DFT results

Crystal	Case	Functional	Remark	Result
amorphous HfO₂ with 6.7×10¹⁴ OH/cm²	H2O adsorbed on a full inhibitor layer of methoxytrimethylsilane (bound by SiMe3(OMe) + H* → SiC3H9* + CH4O; 2.5 per nm²), 1.19 nm² periodic slab model	transition-state theory on ωB97M-V//r2SCAN+rVV10	r2SCAN+rVV10 missed its lab check on layers' densities and losses; one patch of a glass that a learned potential made	activation energy for molecular desorption from the Arrhenius equation at 250 °C 0.92 eV; log10 k_des (k_des in s⁻¹) for desorption of the intact molecule at 150 °C 5.6; log10 k_des (k_des in s⁻¹) for desorption of the intact molecule at 250 °C 7.7; log10 k_des (k_des in s⁻¹) for desorption of the intact molecule at 350 °C 9.1; log10 k_des (k_des in s⁻¹) for desorption of the intact molecule at 450 °C 10.1
amorphous SiO2 with 4.1 OH per nm²	tetrakis(tert-butoxo)hafnium adsorbed on a full inhibitor layer of butylphosphonic acid (bound by BuPO3H2 + OH* → PC4H10O3* + H2O; 3.4 per nm²), 1.45 nm² cell	transition-state theory on ωB97M-V//r2SCAN+rVV10	not checked against measurements; crowded by its periodic images; one patch of a glass that a learned potential made; the slab has a lower form; with estimated vibrations	activation energy for molecular desorption from the Arrhenius equation at 250 °C 0.96 eV; log10 k_des (k_des in s⁻¹) for desorption of the intact molecule at 150 °C 9.4; log10 k_des (k_des in s⁻¹) for desorption of the intact molecule at 250 °C 11.6; log10 k_des (k_des in s⁻¹) for desorption of the intact molecule at 350 °C 13.1
amorphous Al₂O₃ with 7.2×10¹⁴ OH/cm²	tetrakis(dimethylamido)hafnium adsorbed on a full inhibitor layer of aniline (bound by aniline + OH* → C6H6N* + H2O; 4.5 per nm²), less one molecule per cell,, 1.11 nm² periodic slab model	transition-state theory on optB88-vdW//r2SCAN+rVV10	not checked against measurements; one patch of a glass that a learned potential made; the slab has a lower form; with estimated vibrations	activation energy for molecular desorption from the Arrhenius equation at 250 °C 0.88 eV; log10 k_des (k_des in s⁻¹) for desorption of the intact molecule at 150 °C 8.5; log10 k_des (k_des in s⁻¹) for desorption of the intact molecule at 250 °C 10.6; log10 k_des (k_des in s⁻¹) for desorption of the intact molecule at 350 °C 11.9
amorphous Si3N4 with 4.3 NH2 and 4.3 NH per nm²	methoxo(methyl)bis(methylcyclopentadienyl)hafnium adsorbed on a full inhibitor layer of acetylacetone (enol) (bound by Hacac + NH2* → C5H7O2* + NH3; 3.4 per nm²), less one molecule per cell,, 1.16 nm² cell	transition-state theory on rev-vdW-DF2//r2SCAN+rVV10	not checked against measurements; one patch of a glass that a learned potential made; the slab has a lower form; with estimated vibrations	activation energy for molecular desorption from the Arrhenius equation at 250 °C 0.69 eV; log10 k_des (k_des in s⁻¹) for desorption of the intact molecule at 150 °C 10.6; log10 k_des (k_des in s⁻¹) for desorption of the intact molecule at 250 °C 12.1
Mo (110), bare	isopropoxodimethylaluminium adsorbed, 1.12 nm² periodic slab model	transition-state theory on rev-vdW-DF2//r2SCAN+rVV10	this method missed its lab check on desorption	activation energy for molecular desorption from the Arrhenius equation at 250 °C 2.47 eV; log10 k_des (k_des in s⁻¹) for desorption of the intact molecule at 150 °C -9.3; log10 k_des (k_des in s⁻¹) for desorption of the intact molecule at 250 °C -3.6; log10 k_des (k_des in s⁻¹) for desorption of the intact molecule at 350 °C 0.2; log10 k_des (k_des in s⁻¹) for desorption of the intact molecule at 450 °C 2.9
bare (100) face of TiN	tricarbonyl(trimethylenemethane)ruthenium adsorbed on a full inhibitor layer of butylamine (bound by BuNH2 → C4H10N* + ½ H2; 5.6 per nm²), less one molecule per cell,, 1.78 nm² periodic slab model	transition-state theory on rev-vdW-DF2//r2SCAN+rVV10	not checked against measurements; its electronic state is in doubt; with estimated vibrations	activation energy for molecular desorption from the Arrhenius equation at 250 °C 0.52 eV; log10 k_des (k_des in s⁻¹) for desorption of the intact molecule at 150 °C 11.3; log10 k_des (k_des in s⁻¹) for desorption of the intact molecule at 250 °C 12.6
Ru (0001), bare	HfCl4 adsorbed on a full inhibitor layer of hexanethiol (bound by HexSH → C6H13S* + ½ H2; 5.7 per nm²), less one molecule per cell,, 1.57 nm² periodic slab model	transition-state theory on r2SCAN+rVV10	not checked against measurements; with estimated vibrations	activation energy for molecular desorption from the Arrhenius equation at 250 °C 0.42 eV; log10(A_des / s⁻¹) for molecular desorption at 250 °C 16.5; log10 k_des (k_des in s⁻¹) for desorption of the intact molecule at 150 °C 11.5; log10 k_des (k_des in s⁻¹) for desorption of the intact molecule at 250 °C 12.5; log10 k_des (k_des in s⁻¹) for desorption of the intact molecule at 350 °C 13.1
W (110), bare	bis(ethylcyclopentadienyl)ruthenium adsorbed on a full inhibitor layer of (dimethylamino)trimethylsilane (bound by SiMe3(NMe2) → SiC5H14N* + ½ H2; 2.0 per nm²), less one molecule per cell,, 1.48 nm² periodic slab model	transition-state theory on rev-vdW-DF2//r2SCAN+rVV10	not checked against measurements; with estimated vibrations	activation energy for molecular desorption from the Arrhenius equation at 250 °C 1.41 eV; log10 k_des (k_des in s⁻¹) for desorption of the intact molecule at 150 °C 1.9; log10 k_des (k_des in s⁻¹) for desorption of the intact molecule at 250 °C 5.1; log10 k_des (k_des in s⁻¹) for desorption of the intact molecule at 350 °C 7.3
amorphous Ta₂O₅ with 4.7×10¹⁴ OH/cm²	tetraisopropoxohafnium adsorbed, 1.27 nm² periodic slab model	transition-state theory on HSE06-D3(BJ)//r2SCAN+rVV10	not checked against measurements; one patch of a glass that a learned potential made; the adsorbed molecule has a nearly broken bond; the slab has a lower form	activation energy for molecular desorption from the Arrhenius equation at 250 °C 2.73 eV; log10 k_des (k_des in s⁻¹) for desorption of the intact molecule at 150 °C -7.5; log10 k_des (k_des in s⁻¹) for desorption of the intact molecule at 250 °C -1.3; log10 k_des (k_des in s⁻¹) for desorption of the intact molecule at 350 °C 2.9; log10 k_des (k_des in s⁻¹) for desorption of the intact molecule at 450 °C 5.9